Calculations on a (0 0 1)-oriented surface of La2Rh2Zn (space group C2/c, No. 15) (slab thickness = 7.7 Å) with optB88-vdW (remark: doubtful: it includes the strain energy of another functional's geometry) yield a surface energy of 1.56 J/m2.

With WC, we obtain for Hf5Si4 (space group P-31m, No. 162) a density of states within about 0.4 eV of the Fermi level of 0.456 states/eV per atom.

Calculations on an Ir-for-Si substitution (Ir_Si) in C54 titanium disilicide (space group Fddd, No. 70) (substitution level 1/24) with GGA-PBEsol yield a substitution energy of 1.15 eV.

Calculations on a (0 1 0)-oriented surface of AsBi3Se2 (space group C2/c, No. 15) (slab thickness = 6.9 Å) with GGA-PBEsol yield a surface energy of 0.49 J/m2.

With r²SCAN, we obtain for the (110) surface of Ru2NiCu (space group P4/mmm) (9.0 Å film) a density of states within about 0.2 eV of the Fermi level of 1.336 states/eV per atom.

Calculations on Co2Fe6Ni3Pd (space group P2/m, No. 10) with GGA-PBEsol yield a lattice constant a of 5.017 Å, a lattice constant b of 3.563 Å and a lattice constant c of 7.894 Å.

With WC, we obtain for a (0 1 0)-oriented surface of Pb3SSe2 (space group P2_1/m, No. 11) (slab thickness = 8.5 Å) an electron affinity of 3.42 eV.

With GGA-PBEsol, we obtain for Cu3Mn3Se8 (space group R-3m, No. 166) a density of states within about 0.4 eV of the Fermi level of 0.571 states/eV per atom, a spin polarisation near the Fermi level of -10.27 % and a largest spin moment on one atom of 2.598 μB.

Calculations on a (10-11)-oriented surface of Fe7V6 (space group R-3m, No. 166) (slab thickness = 7.8 Å) with r2SCAN+rVV10 (remark: doubtful: it includes the strain energy of another functional's geometry) yield a surface energy of 2.77 J/m2.

Calculations on Hf substituting for Y in perovskite YGaO3 (space group Pnma) (12.5% Hf) with DFT-LDA yield a theoretical widest gap near the Fermi level of 3.649 eV and a theoretical gap between filled and empty levels of 0.000 eV.

Calculations on D022 tantalum trialuminide (space group I4/mmm, No. 139) with AM05 yield a density of states within about 0.4 eV of the Fermi level of 0.187 states/eV per atom.

With TM, we obtain for Hf5N4 (space group R-3m, No. 166) (remark: doubtful: it includes the strain energy of another functional's geometry) an energy of formation of -1.67 eV/atom.

Calculations on TiCo2Cu (space group P4/mmm) with r²SCAN (remark: doubtful) yield a density of states within about 0.4 eV of the Fermi level of 0.479 states/eV per atom, a spin polarisation near the Fermi level of -61.55 % and a largest spin moment on one atom of 0.892 μB.

With HSE, we obtain for a P-for-As substitution (P_As) in As2Rb2Sn (space group Ibam, No. 72) (substitution level 1/12) a lattice constant a of 7.529 Å, a lattice constant b of 14.07 Å, a lattice constant c of 6.963 Å, a mean distance from the doped site to its 2 nearest neighbours of 2.542 Å and a change in volume per atom of -0.621 %.

Calculations on a (0 0 1)-oriented surface of RbSb (space group P2_12_12_1, No. 19) (slab thickness = 19.1 Å) with r²SCAN yield an ionization energy of 2.23 eV.

Calculations on a free-standing 2D crystal of aluminum monoselenide with GGA-PBEsol yield an electron affinity of 3.21 eV.

Calculations on an Y-for-Ti substitution (Y_Ti) in baddeleyite titanium dioxide (with 25% yttrium) with r²SCAN yield a net spin moment of the cell of 1 μB and a largest spin moment on one atom of 0.647 μB.

Calculations on InGaSe3 (space group Cc) with r²SCAN yield a volume of 27.5 Å³/atom.

Calculations on a Te-for-Al substitution (Te_Al) in TiSi2-type Al2Ru (substitution level 1/32) with DFT-LDA (remark: doubtful) yield a net spin moment of the cell of 0.004 μB and a largest spin moment on one atom of 0.000 μB.

With GGA-PBEsol, we obtain for a (0 1 0)-oriented surface of Fe4Mn (space group Fmmm, No. 69) (slab thickness = 7.8 Å) (remark: doubtful) a density of states within about 0.2 eV of the Fermi level of 1.105 states/eV per atom, a spin polarisation near the Fermi level of 3.55 % and a largest spin moment on one atom of 2.554 μB.

With GGA-PBEsol, we obtain for a neutral N self-interstitial (N_i) in N2SU2 (space group P-3m1, No. 164) (30-atom supercell) a density of states within about 0.4 eV of the Fermi level of 1.590 states/eV per atom, a spin polarisation near the Fermi level of 50.87 %, a net spin moment of the cell of 16.8 μB and a largest spin moment on one atom of 1.153 μB.

Calculations on a (1 0 0)-oriented surface of ordered Hg0.6Zn0.4Te (space group Imm2, No. 44) (slab thickness = 8.9 Å) with r²SCAN yield an electron affinity of 3.96 eV.

Calculations on Cr2InS4 (space group I4_1/amd, No. 141) with HSE yield a largest spin moment on one atom of 3.129 μB.

Calculations on Al2N4ScY (space group R3m, No. 160) with HSE yield a theoretical smallest direct gap of 2.328 eV.

With OFR2, we obtain for BBrCl4Sc4 (space group C2/m, No. 12) a density of states within about 0.4 eV of the Fermi level of 0.388 states/eV per atom.

Calculations on a Se-for-S substitution (Se_S) in a sheet of CoSTe (substitution level 1/12) with HSE (remark: doubtful) yield a work function of 4.75 eV.

Calculations on a (100)-oriented film of MnSiSr (thickness: approx. 10 Å, indexing: ordered cell, substitution: Ba for outermost Sr) with GGA-PBEsol yield a theoretical band gap of 0.00 eV.

With HSE12s, we obtain for the (100) surface of RbAuS2 (space group P4/mbm) (15.3 Å film) a theoretical band gap of 1.94 eV.

With SevenNet-0+D3(BJ) (machine-learned potential), we obtain for GeO6Pd2 (space group C2/m, No. 12) (remark: without LO-TO splitting) a top optical phonon of 525 cm-1.

With GGA-PBEsol, we obtain for Ga6N5P (space group R3, No. 146) an onset of strong absorption (10 per μm) of 3.251 eV, a reflectance at 589 nm of 22.80 %, a refractive index at 589 nm of 2.816, an extinction coefficient at 589 nm of 0.168, a refractive index at 193 nm of 2.658 and an extinction coefficient at 193 nm of 1.720.

With r2SCAN+D3(BJ)+SOC, we obtain for a neutral Sc-on-In antisite in Sc3Ru2In3 (space group P31m) (24-atom cell) a density of states within about 0.4 eV of the Fermi level of 0.641 states/eV per atom.

Calculations on a Mo-for-Zr substitution (Mo_Zr) in FeMnSi2Zr (space group I-4m2, No. 119) (substitution level 1/5) with MACE-MPA-0 (machine-learned potential) yield a substitution energy of 2.33 eV.